DFT results

DD-r²SCANH with spin-orbit coupling predicts that ZrSn₃O₈ in Pmn2₁ has an energy by which the lowest direct gap exceeds the band gap with the DD-r2SCANH functional of 0.00 eV.

r2SCAN meta-GGA gives the (001) Ru₅Si₃ surface in P4/mmm a surface energy γ of 2.4 J m-2.

r²SCAN+rVV10 gives HfSBr in R3m (remark: the magnetic order is undecided) a maximum on-site magnetic moment of 0.27 μB, a μ_0M of 0.13 T, an abs(P(E_F)) of 75 % and a FM stabilisation energy against the most favourable competing order of 0.0 meV per magnetic atom.

r2SCAN meta-GGA predicts that the (11-21) V₅MoN₆ surface in P-62m has a surface energy γ of 3.1 J m-2.

r2SCAN meta-GGA gives Na₆Cd₉TiSn₂O₁₈ in C2 a volumetric mass density of 6.36 g/cm³, an energy relative to competing phases of 22 meV atom⁻¹ and an E_coh of 3.87 eV/atom.

r2SCAN meta-GGA predicts that AgAlGe2As4 in I-4 has a net magnetization of 0.0 μB/atom.

HSE06 hybrid DFT gives Na₂TaNbO₄ in P-6m2 a net magnetization of 0.0 μB/atom.

r2SCAN meta-GGA predicts that Sr₂PbTiO₆ in P2₁/c has a splitting between the lowest and next conduction bands at the conduction band minimum of 0.97 eV, a minimum VB1–VB2 splitting over states near the VBM of 0.00 eV, a hole effective mass in the lightest direction of 2.82 m_0, a hole effective mass in the heaviest direction of 3.41 m_0, a magnitude of the exchange splitting of the valence band edge of 0.00 eV and a VB1–VB2 splitting at the VBM of 0.21 eV.

HSEsol gives CuPt-ordered InGaSb2 in R3m an enthalpy of formation of -0.2 eV/atom.

r2SCAN meta-GGA gives Pd₃CuZn₂ in P4/mmm a mean atomic volume of 14 Å³/atom.

r2SCAN meta-GGA gives W₂IrAl₂ in I4/mmm a mean atomic volume of 15 Å³/atom.

r2SCAN meta-GGA predicts that Ni₂W(CN)₈ in I4/mcm has a shear elastic modulus of 18 GPa and a modulus of elasticity in tension of 47 GPa.

rev-vdW-DF2 predicts that OF2 in Aea2 has a volumetric mass density of 1.87 g/cm³ and an energy relative to competing phases of 116 meV atom⁻¹.

r2SCAN meta-GGA predicts that the (21-32) BaPd₅ surface in P6/mmm has a work function of 3.9 eV.

HSE06 with spin-orbit coupling gives LiCa₅BiS₂F₁₀ in I4mm an E_g^dir − E_g (HSE06+SOC) of 0.00 eV.

r2SCAN meta-GGA predicts that the (100) surface of cubic perovskite SrNbO3 in Pm-3m has a work function of 2.5 eV.

r²SCAN+U gives LiNbO3-type FeScO₃ an enthalpy of formation of -2.8 eV/atom.

HSE06 hybrid DFT gives CO₂ (carbon dioxide) in P4₂/mnm a calculated minimum vertical gap between the valence and conduction bands of 8.80 eV.

r²SCAN+rVV10 gives the (114) CsK₈Br surface in I4/mmm a surface energy γ of 0.2 J m-2.

isotropic Eliashberg theory in r²SCAN gives ScC (scandium monocarbide) in Pnma a superconducting critical temperature T_c from the isotropic Eliashberg equations of 1.0 K.

r²SCAN+U gives Pr₂Cu₂O₅ in Pbam a shear elastic modulus of 54 GPa and a modulus of elasticity in tension of 141 GPa.

r2SCAN meta-GGA gives the (101) CaCu₂Ga₈ surface in I4/mmm a surface energy γ of 0.9 J m-2.

r2SCAN meta-GGA gives CoAlO3 in R3c (temperature: 300) a c-axis κ_lat at 300 K from first-principles Boltzmann transport (r²SCAN) of 68.45 W/m-K.

r²SCAN+rVV10 gives Cd₅OS₄ in I-4m2 a bulk modulus B of 69 GPa.